Computed values

Task: estimate the anisotropic Eliashberg theory in r2SCAN result for Ti$_{2}$SiN (P6$_{3}$/mmc, No. 194).
Answer: anisotropic Migdal–Eliashberg critical temperature T$_{c}$ (r²SCAN, SOC-corrected where applicable) 0.0 K

Q: What does anisotropic Eliashberg theory in r2SCAN give for TiNbAlC (titanium niobium aluminum carbide) (P$\bar{3}$m1, No. 164)?
A: The anisotropic Migdal–Eliashberg critical temperature T$_{c}$ (r²SCAN, SOC-corrected where applicable) is 0.0 K.

Q: What does anisotropic Eliashberg theory in r2SCAN give for Sc$_{4}$NiGe$_{8}$ (scandium nickel germanide) (Pmm2, No. 25)?
A: The anisotropic Migdal–Eliashberg critical temperature T$_{c}$ (r²SCAN, SOC-corrected where applicable) is 0.2 K.

Task: estimate the anisotropic Eliashberg theory in r2SCAN result for LaZn4 (Cmcm).
Answer: anisotropic Migdal–Eliashberg critical temperature T$_{c}$ (r²SCAN, SOC-corrected where applicable) 1.0 K

Q: What does anisotropic Eliashberg theory in r2SCAN give for LaSc$_{2}$O$_{4}$ (lanthanum scandium oxide) (Cmcm, No. 63)?
A: The anisotropic Migdal–Eliashberg critical temperature T$_{c}$ (r²SCAN, SOC-corrected where applicable) is 0.2 K.

Task: estimate the anisotropic Eliashberg theory in r2SCAN result for intermetallic SrNi$_{3}$Ga$_{2}$ (Cmmm, No. 65) (spin-orbit: if heavy).
Answer: anisotropic Migdal–Eliashberg critical temperature T$_{c}$ (r²SCAN, SOC-corrected where applicable) 0.8 K

Task: estimate the anisotropic Eliashberg theory in r2SCAN result for intermetallic ZrNb$_{2}$Al$_{4}$ (I4/mmm, No. 139).
Answer: anisotropic Migdal–Eliashberg critical temperature T$_{c}$ (r²SCAN, SOC-corrected where applicable) 0.0 K

Q: What does anisotropic Eliashberg theory in r2SCAN give for intermetallic Zr$_{4}$Al$_{5}$ (I4/mmm, No. 139)?
A: The anisotropic Migdal–Eliashberg critical temperature T$_{c}$ (r²SCAN, SOC-corrected where applicable) is 1.4 K.

Task: estimate the anisotropic Eliashberg theory in r2SCAN result for LaRhGa$_{4}$Ge$_{2}$ (lanthanum rhodium gallium germanide) (P4/mmm, No. 123).
Answer: anisotropic Migdal–Eliashberg critical temperature T$_{c}$ (r²SCAN, SOC-corrected where applicable) 2.5 K

Task: estimate the anisotropic Eliashberg theory in r2SCAN result for Ti$_{5}$Ge$_{3}$ (titanium germanide) (P6$_{3}$/mcm, No. 193).
Answer: anisotropic Migdal–Eliashberg critical temperature T$_{c}$ (r²SCAN, SOC-corrected where applicable) 0.0 K

Q: What does anisotropic Eliashberg theory in r2SCAN give for Mn5Si3-type Zr$_{5}$Si$_{3}$?
A: The anisotropic Migdal–Eliashberg critical temperature T$_{c}$ (r²SCAN, SOC-corrected where applicable) is 0.0 K.

Q: What does anisotropic Eliashberg theory in r2SCAN give for Li5CuAl2 (Pbam)?
A: The anisotropic Migdal–Eliashberg critical temperature T$_{c}$ (r²SCAN, SOC-corrected where applicable) is 1.3 K.